With r2SCANh, we obtain for BaBeGe2S6 [P1] a magnetic moment of 0.00 μB/atom.

With PBE, we obtain for YRu2Ge2 [I4/mmm, #139] a magnetic moment of 0.00 μB/atom.

Calculations on Sc5Sb3 [P63/mcm] with PBEsol (remark: the magnetic order is undecided) yield a magnetic moment of 0.05 μB/atom.

With PBE, we obtain for BaLaDyMgSe2S3 [Cmc21, #36] (remark: 4f moments left out) a magnetic moment of 0.00 μB/atom.

With HSE06+D3, we obtain for Ba3Hf2O7 [Cmmm, #65] a magnetic moment of 0.00 μB/atom.

With r2SCAN+U+rVV10, we obtain for Cs2AgMoCl6 [R3, #146] (remark: the magnetic order is undecided) a magnetic moment of 0.10 μB/atom.

With HSE06, we obtain for ordered CuGa0.5Al0.5S2 [I-4, #82] a magnetic moment of 0.00 μB/atom.

With r2SCAN+rVV10, we obtain for Zn2AsI [I-42d, #122] a magnetic moment of 0.00 μB/atom.

With r²SCAN, we obtain for YB2C [R-3m, #166] a magnetic moment of 0.00 μB/atom.

With r²SCAN, we obtain for Co5Fe4Ge3O16 [P-4m2] (remark: the magnetic order is undecided) a magnetic moment of 0.96 μB/atom.

Calculations on Li2Co2GeS5 [C2, #5] with PBEsol yield a magnetic moment of 0.00 μB/atom.

Calculations on Li2B4O7 [I41cd] with HSE06 yield a magnetic moment of 0.00 μB/atom.

Calculations on SnO [Pca21, #29] with optB86b-vdW yield a magnetic moment of 0.00 μB/atom.

With rev-vdW-DF2, we obtain for C3O3N3Br3 [Fmm2, #42] a magnetic moment of 0.00 μB/atom.

Calculations on ZrPt [Pnma] with r²SCAN yield a magnetic moment of 0.00 μB/atom.

Calculations on YPtZn2 [Pmma, #51] with r²SCAN yield a magnetic moment of 0.00 μB/atom.

With r²SCAN, we obtain for LaAcMo2N6 [R3, #146] a magnetic moment of 0.00 μB/atom.

With r²SCAN, we obtain for GdAuAl [P-62m, #189] a magnetic moment of 2.50 μB/atom.

Calculations on GdZnGe [P63/mmc, #194] with r²SCAN yield a magnetic moment of 0.00 μB/atom.

Calculations on BaY2H6 [I4/mmm, #139] with r²SCAN yield a magnetic moment of 0.04 μB/atom.

With r²SCAN, we obtain for LuAuIn [F-43m, #216] a magnetic moment of 0.00 μB/atom.

With PBE, we obtain for Rb2ZrI6 [Fm-3m, #225] a magnetic moment of 0.00 μB/atom.

Calculations on matlockite-type BaClF [P4/nmm, #129] with r2SCAN+rVV10 yield a magnetic moment of 0.00 μB/atom.

Calculations on La3Pd3AsP2 [P63/mmc, #194] with r²SCAN yield a magnetic moment of 0.00 μB/atom.